{"compound": "Zr2BiAs", "space_group": "P6_3/mmc", "method": "optB88-vdW", "electronic density of states near the Fermi level (within about 0.4 eV) [states/eV per atom]": 0.365}
{"compound": "Fe3As", "space_group": "Pm-3m", "method": "r²SCAN+rVV10", "remark": "doubtful", "Poisson's ratio from the Hill-averaged bulk and shear moduli": 0.313}
{"compound": "Mg2HfO4", "space_group": "C2/m", "method": "LAK", "calculated min. direct gap [eV]": 4.487}
{"compound": "CaPdBi", "system": "(110)-oriented film, ca. 7 Å thick, outermost calcium exchanged for lanthanum", "method": "WC", "electronic density of states near the Fermi level (within about 0.2 eV) [states/eV per atom]": 0.680}
{"compound": "(010)-oriented TiIrGe surface", "space_group": "Pnma", "system": "3.9 Å thin film", "method": "PET-MAD-S 1.6 (machine-learned potential)", "specific surface energy [J m⁻²]": 1.83}
{"compound": "LaYAgCu", "system": "(110)-oriented film, thickness ≈ 8 Å", "method": "DFT-LDA", "electronic density of states near the Fermi level (within about 0.2 eV) [states/eV per atom]": 1.004}
{"compound": "(100)-oriented SrTe2 surface", "space_group": "I4/mcm", "system": "6.9 Å thin film", "method": "DFT (r2SCAN)", "EA [eV]": 3.85}
{"compound": "CrCo3", "space_group": "P63/mmc", "system": "neutral Co-on-Cr antisite, 24-atom cell", "method": "DFT (PBEsol)", "remark": "doubtful", "average outward relaxation of the first-neighbor shell around the defect [Å]": 0.005, "largest atomic shift in the host crystal [Å]": 0.007}